{"formula": "Ba3NbCr2O9", "sg": "P-3m1", "xc": "AM05", "density of states N(E) averaged over approximately EF ± 0.4 eV [states/eV per atom]": 0.366, "highest spin moment of any atom [μ_B]": 2.092}
{"formula": "monoclinic Mg4Pt2Ag5Pd", "sg": "Cm", "xc": "PBEsol", "density of states N(E) averaged over approximately EF ± 0.4 eV [states/eV per atom]": 0.316, "ΔH_mix relative to Mg2PtPd3 (Cmmm) and Mg2PtAg3 (Cmmm) [meV atom⁻¹]": -6.551}
{"formula": "trigonal NbMoSeTe3", "sg": "P3m1", "case": "Ta replacing Nb, 1 of 4 replaced", "xc": "r²SCAN+rVV10", "remark": "doubtful", "density of states N(E) averaged over approximately EF ± 0.4 eV [states/eV per atom]": 0.338, "net μ_spin per cell [μ_B]": 3.332}
{"formula": "rhombohedral barium hexafluoridorhodate(IV)", "sg": "R-3m", "case": "Cl replacing F, 1 of 18 replaced", "xc": "LDA", "density of states N(E) averaged over approximately EF ± 0.4 eV [states/eV per atom]": 0.716}
{"formula": "In3Sn3Se8", "sg": "R-3m", "case": "neutral He interstitial, 28-atom cell", "xc": "r²SCAN+D3(BJ)", "density of states N(E) averaged over approximately EF ± 0.4 eV [states/eV per atom]": 0.358}
{"formula": "Hf3ZrO", "sg": "Pm-3m", "case": "N substituting for O, 1 in 8", "xc": "PBEsol", "density of states N(E) averaged over approximately EF ± 0.4 eV [states/eV per atom]": 0.746}
{"formula": "monoclinic Ta5Mo", "sg": "C2/m", "case": "Sc replacing Ta (site 3 of 3), 1 of 20 replaced", "xc": "HSE06", "density of states N(E) averaged over approximately EF ± 0.4 eV [states/eV per atom]": 0.818}
{"formula": "orthorhombic WMo2VSe8", "sg": "Pmm2", "case": "neutral W self-interstitial, periodic cell with 24 atoms", "xc": "LDA", "density of states N(E) averaged over approximately EF ± 0.4 eV [states/eV per atom]": 0.420, "spin polarization near the Fermi level [%]": 3.65, "net μ_spin per cell [μ_B]": 3.528, "highest spin moment of any atom [μ_B]": 1.875}
{"formula": "triclinic Ag4Sn2Se5", "sg": "P-1", "case": "P replacing Se (next to 6 Sn), 1 of 15 replaced", "xc": "LDA", "density of states N(E) averaged over approximately EF ± 0.4 eV [states/eV per atom]": 0.466}
{"formula": "Ba2SrAg", "sg": "Pnma", "xc": "r²SCAN+SOC", "density of states N(E) averaged over approximately EF ± 0.4 eV [states/eV per atom]": 1.174}
{"formula": "Cr3Ge", "sg": "Pm-3n", "case": "Zn substituting for Cr, 1 in 24", "xc": "LDA", "density of states N(E) averaged over approximately EF ± 0.4 eV [states/eV per atom]": 0.805}
{"formula": "trigonal Y3PdIn2Al3", "sg": "P31m", "case": "neutral interstitial B atom, periodic cell with 27 atoms", "xc": "PBEsol", "density of states N(E) averaged over approximately EF ± 0.4 eV [states/eV per atom]": 0.379}
{"formula": "tetragonal TaW4Ir5", "sg": "P4/mmm", "case": "neutral W vacancy defect (site 2 of 2), periodic cell with 40 atoms", "xc": "r²SCAN+SOC", "density of states N(E) averaged over approximately EF ± 0.4 eV [states/eV per atom]": 0.582}
{"formula": "orthorhombic CaMg2Rh", "sg": "Pnma", "case": "neutral Mg on the Ca site, periodic cell with 32 atoms", "xc": "r²SCAN+SOC", "density of states N(E) averaged over approximately EF ± 0.4 eV [states/eV per atom]": 0.456}
{"formula": "orthorhombic Mn6B2Si", "sg": "Immm", "case": "neutral Si vacancy defect (12-fold site), periodic cell with 36 atoms", "xc": "r2SCAN", "density of states N(E) averaged over approximately EF ± 0.4 eV [states/eV per atom]": 0.704, "spin polarization near the Fermi level [%]": 23.00, "net μ_spin per cell [μ_B]": 39.95, "highest spin moment of any atom [μ_B]": 2.173}
{"formula": "rocksalt gallium monotelluride", "case": "B replacing Te, B doping level: 6.25%", "xc": "LDA", "density of states N(E) averaged over approximately EF ± 0.4 eV [states/eV per atom]": 0.354}